Calculated properties

ordered Hf0.5Zr0.5O2 (space group Pc, no. 7), La(Hf)–Sc(Hf) complex, ferroelectric orthorhombic phase with alternating (001) planes of Hf and Zr, q = -1, S = 1/2, near-C1 symmetry
functional: hybrid DFT (HSE06)
remark: this charge is never the stable one
net spin on all the Hf atoms: -0.01 electrons
net spin on all the La atoms: 0.03 electrons
net spin on all the O atoms: 0.99 electrons
net spin on all the Sc atoms: -0.01 electrons
net spin on all the Zr atoms: -0.01 electrons

monoclinic HfO2 (space group P2_1/c, no. 14), N(O)–Y(Hf) complex, defect charge +3, S = 1/2, O position (3 × Hf, d_avg = 2.08 Å), ~C1 point symmetry
functional: hybrid DFT (HSE06)
net spin on all the Hf atoms: 0.01 electrons
net spin on all the N atoms: 0.66 electrons
net spin on all the O atoms: 0.32 electrons
net spin on all the Y atoms: 0.00 electrons

HfO4Si (space group I4_1/amd, no. 141), P(Si)–V(O) complex, net charge 0, electron spin 1/2, roughly Cs local symmetry
functional: hybrid DFT (HSE06)
remark: this charge is never the stable one
net spin on all the Hf atoms: 0.58 electrons
net spin on all the O atoms: 0.27 electrons
net spin on all the P atoms: 0.14 electrons
net spin on all the Si atoms: 0.02 electrons